Computed values

Compound & Symmetry & Case & Method & Remark & (S²σ/τ)_max at T = 300 K [×10¹⁰ W/(m K² s)] & (S²σ/τ)_max at T = 600 K [×10¹⁰ W/(m K² s)] & (S²σ/τ)_max at T = 900 K [×10¹⁰ W/(m K² s)] \\
\hline
Nb$_{2}$P$_{4}$O$_{15}$ & P2$_{1}$, monoclinic & p-type transport & HSE06 + spin-orbit coupling & The holes are so heavy that they may hop rather than move in bands, which the calculation assumes & 1.6 & 1.7 & 2.2 \\
Mg$_{3}$Sn(CO$_{3}$)$_{4}$ & R32, rhombohedral & p-type transport & r2SCAN + spin-orbit coupling & The holes are so heavy that they may hop rather than move in bands, which the calculation assumes & 12 & 16 & 16 \\
FeSbSe & P2$_{1}$/c, monoclinic & electrons in the conduction band & r2SCAN + spin-orbit coupling & The undoped crystal's own electrons and holes change the coefficient by 10 μV/K or more up to 10¹⁹ per cm³ at 600 K and up to 10²⁰ at 900 K, and the second set's often at heavier doping and lower temperature too. Those values hang on the gap, and on giving electrons and holes the same relaxation time. r2SCAN usually makes a gap too narrow & 19 & 40 & 52 \\
AlOCl & Pmmn & electrons & HSE06 + spin-orbit coupling & - & 2.6 & 7.2 & 13 \\